Simulation summary

[r2SCAN+rVV10] orthorhombic Cs2S3 (space group #36): formation energy = -1.02 eV atom⁻¹
[r2SCAN, against HSE06's band edges] monoclinic MgBe2S3 (space group #9), Cu-for-Mg substitution: energy of the defect's acceptor level (E_VBM = 0) = 1.65 eV, deepest defect level measured from the nearest band edge = 1.65 eV